We ran r2SCAN, with a whole hole on Al1 Fe1 H6 K1 in No. 149 (element: Al, hole: whole) and found that its position of the first maximum in the first derivative of the full-core-hole Al K-edge XAS spectrum is 1560.7 eV, its position of the lowest-energy peak in the aluminum K-edge X-ray absorption spectrum calculated with a full 1s core hole is 1561.2 eV, its absorption cross-section at the first Al K-edge peak with a full core hole is 0.139 Mb and its energy of the strongest Al K-edge peak (full core hole) is 1566.1 eV. When Nb3Al2 in P4/mbm (element: Al, hole: whole) is calculated with r2SCAN, with a whole hole, the position of the first maximum in the first derivative of the full-core-hole Al K-edge XAS spectrum is 1557.8 eV, the position of the lowest-energy peak in the aluminum K-edge X-ray absorption spectrum calculated with a full 1s core hole is 1565.7 eV, the absorption cross-section at the first Al K-edge peak with a full core hole is 0.171 Mb and the energy of the strongest Al K-edge peak (full core hole) is 1565.7 eV.